DFT results

Task: estimate the r2SCAN ΔSCF on r2SCAN+rVV10 geometries result for a surface Ti atom (bonded to 8 Si, and to Cl of the adsorbate; 0.1 Å above the adsorbate-free surface's top heavy atom; one of 2 alike) beside reacted Cl2 (split into 2 × Cl (on Ti)) on clean C54-TiSi2(001) slab (coverage 0.64 per nm²) (remark: its lab check passed, but had no case like this; the thin slab distorts; the surface is metastable, as it has a lower form; its calibration, in a metal, may not carry over; other products may be lower).
Answer: Ti 2p3/2 core-electron binding energy (CEBE) from E_F on a scale anchored to one measured line 454.30 eV

Q: What does r2SCAN ΔSCF on r2SCAN+rVV10 geometries give for a surface Ti atom (bonded to 5 O, and to Cl of the adsorbate; 0.7 Å below the adsorbate-free surface's top heavy atom) beside intact adsorbed MoO2Cl2 on bare anatase TiO2(101) (coverage 0.86 per nm²) (remark: its lab check passed, but had no case like this; partly dissociated, with a bond stretched by over 18%; its calibration, in a metal, may not carry over; less sure for a transition metal in a compound)?
A: The BE(Ti 2p3/2) relative to E_vac of the surface prior to adsorption (single-line experimental calibration) is 463.55 eV.

Q: What does r2SCAN ΔSCF on r2SCAN+rVV10 geometries give for a surface Ti atom (bonded to 5 N, and to N of the adsorbate; 0.1 Å below the adsorbate-free surface's top heavy atom; one of 2 alike) beside the adsorbed product of the step Hf(NEtMe)4 → Hf(NEtMe)3* + NEtMe* on clean (100)-oriented TiN surface (coverage 0.86 per nm²) (remark: its lab check passed, but had no case like this; its calibration, in a metal, may not carry over; the product may have lower forms)?
A: The Ti 2p3/2 core-electron binding energy (CEBE) from E_F on a scale anchored to one measured line is 454.63 eV.